Calculated properties

fluorosilicate glass (SiOF) with 7 atomic percent fluorine (model composition Si36F8O68), reaction Si-F + HF → Si-F + HF of one molecule with one Si-F bond, at one 1.58 Å bond picked for a low transition state, with the attacked Si bonded to F at 1.58, O at 1.60, O at 1.61 and O at 1.61 Å, and the leaving F to Si at 1.58 Å, the 1st of 2 such by rev-vdW-DF2 on r2SCAN+rVV10 geometries (remark: the same calculation in r2SCAN+rVV10 missed its lab check on reaction energies; the glass is a bond-switching model; an exchange, so it measures only a rearrangement of the glass) => reaction energy E_rxn (w.r.t. the isolated molecule and bare glass, by-product outgassed, negative if downhill) 0.00 eV
COH* on TiSi2(131) (C54 phase, Si/Ti termination, cell with a < b < c) by rev-vdW-DF2 => minimum adsorbate–surface C–Si distance 1.84 Å, minimum adsorbate–surface C–Ti distance 2.02 Å, minimum adsorbate–surface O–Ti distance 2.18 Å, C-O bond length of the adsorbed species 1.43 Å, O-H bond length of the adsorbed species 0.98 Å
3C-SiC (space group F-43m), O on C's site next to a vacancy of Si, 3C polytype, charge 0, spin 1, about C3v symmetry, nucleus: Si with 4 C at 1.83 to 1.91 Å, 1.83 Å from the atom with the most spin, mean of 6 alike by PBEsol on HSE06 geometries => site spin magnetisation (Voronoi-cell integration) 0.014 electrons
Ga-Zn-O in the amorphous phase (Ga:Zn at. ratio 1:5), O atom (bonded to 1 Ga and 2 Zn at 1.87 to 1.96 Å), defect-free, quenched sample 1 by r²SCAN (remark: such values missed their lab check; a learned potential made the glass) => C_Q(¹⁷O) 3.32 MHz, asymmetry ηQ of the quadrupole coupling tensor 0.22
MeOH adsorbed on Si(100)-(2×1), with one NH2 and one H on each dimer, and every NH2 on the same side of the row, coverage 0.85 per nm², intact by r2SCAN+rVV10 => shortest O-H···N hydrogen bond length, from adsorbate H to acceptor N 1.82 Å, largest change in O-H bond length on adsorption 0.027 Å, largest change in C-O bond length on adsorption -0.006 Å, largest change in C-H bond length on adsorption 0.002 Å
Nb (space group #229), migration of the H interstitial by r2SCAN+rVV10 on rescaled r2SCAN geometries (remark: the same calculation in r2SCAN missed its lab check on activation energies) => Em (3D diffusion, without ZPE) 0.15 eV, migration energy Em for three-dimensional diffusion including r2SCAN ZPE 0.11 eV
the reaction Ru(cyclo[C(CH(CH2)(CH3))CHCHC(CH3)CHCH])* → Ru* + cyclo[C(CH(CH2)(CH3))CHCHC(CH3)CHCH]* on Ru(10-15) by optB88-vdW//rev-vdW-DF2 (remark: this method puts whole depositions too far uphill) => energy change of the surface reaction, each species adsorbed on its own 0.18 eV
wurtzite GaN, Mn_Ga defect, charge +2, spin 1, about C3v symmetry, nucleus: Mn with 4 N at 1.81 Å, part of the defect and with the most spin by HSE => site spin magnetisation (Voronoi-cell integration) 2.256 electrons, integrated s spin density inside the atomic PAW sphere 0.017 electrons, p contribution to the site's PAW-sphere spin magnetisation -0.010 electrons, d contribution to the site's PAW-sphere spin magnetisation 2.220 electrons
In-Zn-O in the amorphous phase (In:Zn at. ratio 1:2), Zn atom (bonded to 3 O at 1.84 to 1.92 Å), defect-free, quenched sample 1 by LAK on r2SCAN geometries (remark: such values missed their lab check; a learned potential made the glass) => ⁶⁷Zn quadrupole coupling constant (C_Q) 59.1 MHz
Al(CH3CH(CH2)CH3)2 adsorbed on Al-terminated θ-CuAl2(001) by optB88-vdW//rev-vdW-DF2 (remark: the same calculation in rev-vdW-DF2 missed its lab check) => reaction energy of formation from solid aluminum, gaseous CH4 and gaseous H2 3.98 eV
In-Zn-O in the amorphous phase (In:Zn at. ratio 2:1), In atom (bonded to 6 O at 2.11 to 2.44 Å), defect-free, quenched sample 2 by r²SCAN (remark: such values missed their lab check, which had only other elements; a learned potential made the glass) => ¹¹⁵In nuclear quadrupole coupling constant (C_Q) 301 MHz, asymmetry ηQ of the quadrupole coupling tensor 0.60
a 6-layer stack of InSe in AbbA BccB CaaC AbbA BccB CaaC stacking, sites lettered from the bottom, anions in capitals by rev-vdW-DF2 (remark: not checked against measurements) => interlayer gap d between layers 1 and 2 from the bottom, measured between facing atomic planes 3.013 Å, interlayer gap d between layers 2 and 3 from the bottom, measured between facing atomic planes 3.005 Å, interlayer gap d between layers 3 and 4 from the bottom, measured between facing atomic planes 3.002 Å, interlayer gap d between layers 4 and 5 from the bottom, measured between facing atomic planes 3.004 Å, interlayer gap d between layers 5 and 6 from the bottom, measured between facing atomic planes 3.014 Å
monoclinic ZrO2, As_Zr defect, charge -1, no free-carrier scattering, averaged over directions by HSE06 (partly with r2SCAN force constants) + T-matrix and Boltzmann transport (remark: the same calculation in r2SCAN missed its lab check on dopants that give free carriers; the defect's scattering is probably a little low; the host's anharmonic force constants fit less well than usual) => κ_lat(300 K) at a defect concentration of 1×10¹⁷ cm⁻³ 11.1 W/(m·K), κL at room temperature with 1 × 10¹⁸ defects/cm³ 11.1 W/(m·K), κ_lat(300 K) at a defect concentration of 1×10¹⁹ cm⁻³ 11.0 W/(m·K), phonon thermal conductivity at room temperature and a defect density of 1 × 10²⁰ cm⁻³ 10.1 W/(m·K), lattice thermal conductivity κL (300 K, 1e21 defects/cm³) 6.83 W/(m·K)
polar orthorhombic HfO2 with Ce substituting for 6.25% of the cations, (111) film at -2% biaxial strain, one quasi-random Hf30Ce2O64 cell by r2SCAN+rVV10 (remark: not checked against measurements) => a lattice parameter 5.200 Å, lattice constant b 5.014 Å, c 5.047 Å
Pca2_1 ZrO2:(Y,Sc) with 3.12% Y and 3.12% Sc on the cation sublattice and 1.56% charge-compensating V_O on the O sublattice, stress-free, one quasi-random Zr30YScO63 cell by HSE (remark: not checked against measurements) => Hill bulk modulus, BH 205 GPa, G_VRH 101 GPa
beta-Ga2O3 (space group C2/m), interstitial N, net spin 1 μB at charge 0 and 0 μB at charge -1, in a metastable form at charge -1 by DD-r2SCAN + one-dimensional multiphonon theory with HSE06 coupling (remark: such values missed their lab check badly, and real capture can be far faster) => electron capture cross-section σn at room temperature via direct multiphonon emission, defect charge q = 0 before capture 2.3e-16 cm²
N(CH3)2 group transfer from adsorbed Al(N(CH3)2)Cl2 to the Al-terminated Al3Ta(110) surface leaving adsorbed AlCl2 by optB88-vdW//rev-vdW-DF2 (remark: this method puts whole depositions too far uphill) => energy change of the surface reaction, each species adsorbed on its own 0.70 eV
Si(CH3)(OH)2-OSiH3 + H2O reaction (aqueous, HF-assisted, Si-O cleavage, low-k OSG cluster model), 3 further explicit waters, etchant at 1 mol/L, direct path with no adduct by r2SCAN-D4/SMD//B3LYP-D4 (remark: this method missed its lab check; the change with temperature is unreliable) => log10 of the Eyring rate constant per bond (s⁻¹) at 80 °C and 1 M etchant -1.2
non-crystalline In–Ga–Zn oxide with [In]:[Ga]:[Zn] = 2:2:1, Ga atom (bonded to 5 O at 1.88 to 2.02 Å), defect-free, quenched sample 5 by LAK on r2SCAN geometries (remark: such values missed their lab check; a learned potential made the glass) => ⁷¹Ga quadrupole coupling C_Q (eQV_zz/h) -10.8 MHz
Σ3 (111) symmetric tilt grain boundary about the [1-10] axis in CsCl-type NiAl, with Cl substituting for Ni, 7.04 solute atoms per nm² by LAK + Landauer transport (remark: the same calculation in r2SCAN missed its lab check on pure metals' clean boundaries; the solute changed the boundary's structure; the solute may have parted the grains; may not be converged) => added area-specific resistance vs. the undoped boundary 16.0 fΩ m², AR 16.8 fΩ m², average electron reflection coefficient 94.8 %, Landauer G/A 0.05652 ×10¹⁵ S/m²
reaction Rh(CH2CHCH2)(CO)2(g) + 17/4 O2(g) → Rh(s) + 3 CO2(g) + 2 CO(g) + 5/2 H2O(g) by CCSD(T) with measured sublimation enthalpies => ΔH(298 K) of reaction -18.90 eV
IrAl(110) surface (space group #221) by RPBE//rev-vdW-DF2 (remark: not checked against measurements) => surface energy σ 1.57 J/m2
methylated amorphous SiO2 with 2.8 Si-CH3/nm² and 1.4 OH/nm² (model of SiOCH), reaction BuCHCH2 → C6H12(CH3)* (in which the surface's Si-C bond parts, with what it took from the surface in brackets; BuCHCH2 = 1-hexene), 1.45 nm² cell by r2SCAN+rVV10 (remark: one patch of a glass that a learned potential made; the slab may have a lower form) => dTS(C–Si) of the bond formed in the reaction 2.06 Å, C-C separation at the saddle point (bond formed in the reaction) 2.18 Å, dTS(Si–C) of the bond cleaved in the reaction 2.22 Å, TS imaginary frequency (lower bound) 709 cm^-1
AlMe2Cl adsorbed on fluorinated monoclinic HfO2(-111), with 18.3 F per nm², coverage 0.76 per nm², intact by RPBE-D3//r2SCAN+rVV10 (remark: not checked against measurements; the surface is metastable, as it has a lower form; a bond of the surface opens) => Ead with ½ E([AlMe2Cl]2) as the gas-phase reference -0.34 eV